(101) surface of α-cristobalite SiO2 with a single-silanol density of 4.9 nm⁻², etch step (*O)2Si(OH)2 + HCOOH(g) → (*O)Si(OCHO)(OH)2 + *OH (HCOOH breaking the Si-O back bond; once the site has reacted with 1 H2O), 1.63 nm² cell | HSE06-D3(BJ)//r2SCAN+rVV10 with a ωB97M-V cluster correction (remark: r2SCAN+rVV10 missed its lab check on barriers) | activation barrier (from the adsorbed state) 1.41 eV | transition-state energy (relative to the separated reactants) 0.57 eV | reverse barrier 0.55 eV
H-covered Si(001)-2×1 with rebonded SB steps, reaction Si2H6(g) + H* → SiH3* + SiH4(g) (exchange with a surface group; the molecule's Si atom gives one of its own H atoms to the leaving group, and takes the surface's) at a surface Si atom that is rebonded to a step, 4.73 nm² cell | RPBE//r2SCAN+rVV10 (remark: not checked against measurements) | activation barrier (from the adsorbed state) 1.59 eV | transition-state energy (relative to the separated reactants) 1.94 eV | reverse barrier (from the adsorbed products) 1.92 eV | overall barrier (largest rise from any state to a later one, desorption included) 1.94 eV